Bi3Sb3Se5S4, 2D sheet
functional: PBEsol+D3(BJ)
E_vac − E_VBM: 5.73 eV

InGa4Al3SbAs7 (space group Pm)
functional: PET-OMat-S (machine-learned potential)
volume: 25.2 Å³ per atom

ordered In0.6Al0.4P0.2As0.8 (space group Cm)
functional: DFT (PBE)
cell parameter a: 13.94 Å
cell length b: 4.207 Å
lattice parameter c: 10.28 Å
D_calc: 4.614 g/cm3
mean nearest-neighbor separation: 2.501 Å
conventional unit-cell parameter β: 119.4 deg

Ga2Al3As4Sb (space group R3m)
functional: PBE+D4
remark: doubtful: it includes the strain energy of another functional's geometry
ΔH_f: -0.30 eV atom⁻¹

MgGeN2 (space group P3m1)
functional: DFT (PBE)
compression modulus: 127 GPa

ordered Sn0.125Si0.375Ge0.5 (space group P-43m), neutral Si-on-Ge antisite defect (Si_{Ge}), 32 atoms per supercell, pure elements as reference
functional: r2SCAN meta-GGA
formation energy E_f: 0.05 eV

NbTi3Si4 (space group Pmmm), neutral Ti-on-Nb antisite defect (Ti_{Nb}), biaxially strained by +1% in the (001) plane (ordered-cell indices), supercell of 32 atoms, chemical potentials of the pure elements
functional: DFT (PBE)
remark: doubtful: it includes the strain energy of another functional's geometry
formation energy E_f: -0.39 eV

Ni (111) (space group Fm-3m), 10.0 Å thick film
functional: WC
near-Fermi-level density of states (DOS, window half-width ≈ 0.2 eV): 1.694 states/eV per atom
spin polarisation near the Fermi level: -80.10 %
highest spin magnetic moment among all atomic sites: 0.713 μ_B

Ga6NP2As3 (space group Cm), neutral missing Ga atom (V_{Ga}) (site 2 of 6), 36 atoms per supercell, pure elements as reference
functional: PET-OMAD-S (machine-learned potential)
formation energy E_f: 3.96 eV

ordered Cd0.5Zn0.5S (11-20) (space group P3m1), 5.9 Å thick film
functional: PET-MAD-S 1.6 (machine-learned potential)
γ_surf: 0.44 J/m²

KCrO2 (space group C2/m), neutral H in an interstitial position (H_{i}), 32-atom supercell
functional: HSEsol
calculated largest energy gap near the Fermi level: 2.780 eV
calculated energy separation between the highest filled and lowest empty states: 2.780 eV
total spin moment m_s of the cell: 1 μ_B
highest spin magnetic moment among all atomic sites: 2.689 μ_B

Ca2N (11-20) (space group R-3m), 9.0 Å thick film
functional: DFT (PBE)
γ_surf: 0.82 J/m²